First-principles data

| Formula | Symmetry | Case | Method | Remark | Result | observed |
|---|---|---|---|---|---|---|
| SnZnMgO₄ | No. 74 | - | HSE06@PBE | - | calculated energy band gap 2.62 eV | - |
| orthorhombic cadmium orthostannate | - | (010) facet, 14.9-Å-thick slab | HSE06@PBE | - | calculated energy band gap 1.89 eV | - |
| rock-salt zirconium monocarbide | No. 225 | (001) facet, 18.7-Å-thick slab | rVV10 | - | E_vac − E_F 4.25 eV | ZrC (Fm-3m): work function 3.8 eV |
| Ba₂RbPCl₂ | No. 187 | - | PBE0@PBE | - | calculated energy band gap 2.79 eV | - |
| ordered VCl₁.₅Br₁.₅ | - | two-dimensional (2D) nanosheet | DFT-PBE | doubtful | E_vac − E_F 5.79 eV | - |
| ordered W₀.₅Mo₀.₅Se₁.₅Te₀.₅ | No. 12 | two-dimensional (2D) nanosheet, 1-layer-thick film | DFT-HSE06 | doubtful | ionization potential 5.68 eV | - |
| boron nitride (BN) | - | substitutional Si on the N site (SiN) in a sheet, site fraction 1/16 | HSE06@PBE | doubtful | ionization potential 6.06 eV | - |
| Ga₄Ti₂Y | No. 139 | (101) facet, 12.5-Å-thick slab | DFT-r2SCAN | doubtful: it includes the strain energy of another functional's geometry | surface energy σ 1.45 J/m^2 | - |
| SnIn₃Au₂ | No. 160 | - | PET-OMAD-S (machine-learned potential) | - | G_VRH 12.15 GPa; aggregate Young's modulus Y (VRH) 34.38 GPa; elastic constant C11 83.46 GPa; elastic constant C12 59.67 GPa; elastic constant C13 59.74 GPa; elastic constant C33 83.72 GPa | - |
| NiMnP | No. 189 | - | AM05 | - | electronic DOS in a window of about ±0.4 eV centered on the Fermi energy 0.663 states/eV per atom; spin polarisation in the vicinity of the Fermi level -47.20 %; largest local magnetic moment (spin contribution) 2.232 μ_B | - |
| Al₂CuMg | - | (001) surface slab, thickness t ≈ 14 Å | DFT-PBE | - | electronic DOS in a window of about ±0.2 eV centered on the Fermi energy 0.357 states/eV per atom | - |
| MoW₂NbSe₈ | No. 25 | - | GFN1-xTB (tight binding) | - | electronic DOS in a window of about ±0.4 eV centered on the Fermi energy 0.344 states/eV per atom | - |
| FeV | - | (110) surface slab, approx. thickness 10 Å, Al instead of the outermost V | DFT-PBEsol | - | net spin moment 0.18 Bohr magnetons per atom | - |
| Pb3C2Ge | P3m1 | (11-20) surface, 8.0 Å film | DFT-PBE | - | average nearest-neighbor distance 2.325 angstrom; distance between the top and bottom atomic planes of the slab 6.648 angstrom; minimum atomic pair distance r_min 2.232 angstrom | - |
| ordered Li₀.₅Na₀.₅AgO | No. 15 | neutral Ag antisite on the Na site (AgNa), supercell size: 24 atoms | DFT-PBE | - | greatest distance moved by any host atom 0.097 angstrom | - |
| CuPtO₂ | No. 53 | (110) facet, 9.9-Å-thick slab | DFT-PBE | doubtful: it includes the strain energy of another functional's geometry | surface energy σ 1.15 J/m^2 | - |